Simulation summary

Formula & System & Functional & Remark & Surface work function in the presence of the adsorbate [eV] \\
\hline
pristine Ru(0001) & reacted ZnMe2 (split into CH3Zn (on Ru) and CH3 (on Ru)), coverage 0.99 × 10¹⁴ cm⁻² & r2SCAN on r2SCAN+rVV10 geometries & other products may be lower & 4.82 \\
pristine Mo(110) & reacted InCl3 (split into In (on Mo) and 3 × Cl (on Mo)), coverage 0.89 × 10¹⁴ cm⁻² & r2SCAN on r2SCAN+rVV10 geometries & other products may be lower & 4.39 \\